First-principles data

We ran harmonic transition-state theory on r2SCAN+rVV10//rev-vdW-DF2 on SiH3Cl* → SiH3* + Cl* on I-precovered, Si-terminated Mo3Si(110) (5.9 I/nm²) (1.35 nm² cell) (remark: the same calculation in rev-vdW-DF2 missed its lab check on clean surfaces' barriers) and found that its log10 k_fwd (s⁻¹) at 200 °C is -4.9, its log10 k_fwd (s⁻¹) at 300 °C is -2.2, its log10 k_fwd (s⁻¹) at 400 °C is -0.4 and its log10 of the reactive sticking probability at 300 °C, assuming no blocking by the layer is -15.2.

We ran r2SCAN on HSE06 geometries on hydrogen in an interstitial position next to an oxygen vacancy in theta-Al2O3 (C2/m) (charge 0, spin 1/2, on the O site with 3 Al at a mean 1.79 Å, about Cs symmetry, nucleus: Al with 6 O at 1.85 to 2.00 Å, 3.25 Å from the atom with the most spin, mean of 2 alike) (remark: this charge is never the stable one) and found that its quadrupole coupling constant C_Q(²⁷Al) is 2.72 MHz and its site spin magnetisation (Voronoi-cell integration) is 0.005 electrons.

When an ordered monolayer of the amine C12H27N (R-NH2 → RNH2*, R = dodecyl) on clean Al(111) (4.84 molecules per nm², 1 per cell) is calculated with rev-vdW-DF2 (remark: this kind of calculation missed its lab check), the film thickness from the topmost atom of the uncoated substrate to the topmost atom of the monolayer, ignoring hydrogen is 15.2 Å.

When the Si2H6* + Br* → SiH3SiH2* + HBr* step on Si-terminated MoSi2(112) (tetragonal phase) at 6.5 nm⁻² Br precoverage (1.24 nm² cell) is calculated with optB88-vdW//rev-vdW-DF2 (remark: the same calculation in rev-vdW-DF2 missed its lab check on clean surfaces' barriers; the layer has a lower arrangement that the search missed; the barrier may be too high, as the path starts above the reactants' lowest state; the surface itself rearranges; the layer rearranges into a higher form than its reference, and a lower one may exist), the transition-state energy relative to that on the clean surface, both referenced to the gas phase is 1.49 eV.

When HCHO(ads) → CH2(ads) + O(ads) on Mo(110) at a Br precoverage of 6.2 nm⁻² (1.12 nm² cell) is calculated with r2SCAN+rVV10//rev-vdW-DF2 (remark: the same calculation in rev-vdW-DF2 missed its lab check on clean surfaces' barriers), the forward barrier E_a,fwd, referenced to the adsorbed reactant is 0.32 eV, the reverse E_a relative to isolated adsorbed products is 2.24 eV and the transition-state energy relative to that on the clean surface, both referenced to the gas phase is 0.56 eV.

When Li on Mg's site next to Li on Mg's site in MgO (Fm-3m) (in its lowest form at each charge) is calculated with hybrid DFT (HSE06) (remark: the supercell may bias an open shell's anisotropy; not checked against measurements), the formation energy relative to the unstrained crystal at -1.5% hydrostatic volume strain, defect charge 0 is 14 meV, the formation energy relative to the unstrained crystal at +1.5% hydrostatic volume strain, defect charge 0 is -22 meV, the formation energy shift for q = 0 under -2% in-plane biaxial strain on (001), energetically preferred orientation is -33 meV, the formation energy shift for q = 0 under +2% in-plane biaxial strain on (001), energetically preferred orientation is -112 meV, the change in defect formation energy at -1% strain under uniaxial stress along [110] for charge state 0, most favorable orientation is -38 meV and the change in defect formation energy at +1% strain under uniaxial stress along [110] for charge state 0, most favorable orientation is -77 meV.

When the aqueous oxidation of the Si-Ge bond of Si(OH)3-GeH3 (a cluster model of SiGe) by ClO⁻ (3 further explicit waters, etchant at 1 mol/L, one-step oxidation) is calculated with ωB97M-V/C-PCM//B3LYP-D4 (remark: this method missed its lab check; the change with temperature is unreliable; only the oxidant's O transfer was searched, and its Cl transfer may be much faster; ωB97M-V's barriers for Ge and SiGe are far above those from measured etch rates), the log₁₀(k_TST/s⁻¹) per bond (80 °C, [etchant] = 1 M) is 5.6.

We ran DD-RSH-CAM + a hydrogenic model with r2SCAN's band mass on a carbon substitutional on arsenic in luzonite Ga0.75Al0.25As (P-43m) (an ordered alloy) (remark: this method missed its lab check) and found that its (0/-1) charge transition level above the VBM is 0.04 eV and its (0/-1) charge transition level below the CBM is 1.85 eV.

When wurtzite-type AlN with magnesium substituted on 8.33% and silicon on 8.33% of the cation sites ((0001) film at -1% biaxial strain, one quasi-random Al40Mg4Si4N48 cell, lowest unconstrained path found for polarization reversal in 48 formula units) is calculated with HSE06 on r2SCAN+rVV10 geometries (remark: not checked against measurements), the switching barrier E_b is 83.5 meV per formula unit.

When solid Zn2(C6H14O2PSe2)4 (C6H14O2PSe2 has SMILES CC(C)OP(=[Se])([Se-])OC(C)C) (molecular crystal, space group C2/c, 2 formula units per primitive cell) is calculated with rev-vdW-DF2, the ρ_calc is 1.881 g/cm³ and the lattice constant along the unique axis is 17.111 Å.

We ran r2SCAN with a full core hole on an O atom (neighbours Ga at 1.86 Å (which has 4 O), Ga at 1.91 Å (4 O), In at 2.10 Å (5 O); 1.48 Å from the defect) at an O vacancy (charge +2; the missing O was bonded to 1 In and 2 Ga; nearest metals Ga at 1.9 Å, In at 2.0 Å, Ga at 2.2 Å, In at 2.9 Å and Ga at 3.6 Å) in amorphous multicomponent oxide with In, Ga and Zn cations in a mole ratio of 2:3:1 (remark: such values missed their lab check; a learned potential made the glass; includes a lasting rearrangement of the glass) and found that its shift in the O K-edge absorption threshold with respect to the same atom without the defect is 0.56 eV and its O K-edge absorption centroid shift relative to the same atom without the defect is 0.28 eV.

We ran hybrid DFT (HSE06) on fluorine in an interstitial position next to a sulfur substitutional on oxygen in monoclinic HfO2 (in its lowest form at each charge) (remark: not checked against measurements) and found that its lowest eigenvalue of the elastic dipole tensor in charge state -1, with the Fermi level at the VBM (positive for lattice expansion) is 4.3 eV, its middle eigenvalue of the elastic dipole tensor, charge state -1, E_F at the valence band maximum (positive for lattice expansion) is 12.8 eV and its highest principal component of the elastic dipole tensor, P_max (charge state -1, Fermi level at the valence band maximum, positive for expansion of the host) is 21.9 eV.

When H2(ads) → 2 H(ads) on Al/Rh-terminated RhAl(110), N(CH3)2 precoverage 3.0 nm⁻² (1.01 nm² cell) is calculated with optB88-vdW//rev-vdW-DF2 (remark: not checked against measurements; it may split as it lands), the surface reaction energy ΔE, each adsorbate in its own cell is -0.70 eV.

When Mg on Sc's site next to interstitial H in cubic Sc2O3 (Ia-3) (charge 0, C1 symmetry, atom: the defect's Mg, with 1 H and 6 O as neighbours) is calculated with DFT (r2SCAN), the highest local vibrational mode (LVM) frequency with only this atom allowed to move is 358 cm^-1, the single-atom vibrational frequency along the axis of intermediate stiffness with all other atoms frozen is 335 cm^-1 and the lowest principal Einstein frequency of the atom with the rest of the lattice held fixed is 310 cm^-1.

When t-phase ZrO2 (space group P42/nmc) (clamped to the polar phase's (011) plane at +2% biaxial strain, in its own lowest orientation) is calculated with r2SCAN+rVV10, the half the trace of the in-plane stress tensor (tensile positive) is 5.3 GPa.

When 2H-MoSe2:O (P63/mmc, 6.25% Se-site substitution, [O] = 2.0×10²¹ cm⁻³) (bulk layered crystal, periodic array of neutral dopants, at the undoped r2SCAN+rVV10 lattice, no spin-orbit coupling) is calculated with LAK on r2SCAN+rVV10 geometries (remark: not checked against measurements), the dopant-induced energy shift of the lowest-lying state split from the valence-band edge is -0.632 eV, the VBM spectral weight (lowest split component) is 11 %, the doping-induced shift of the second-lowest sublevel of the split valence band edge is 0.164 eV and the spectral weight of the second-lowest VBM-derived level is 83 %.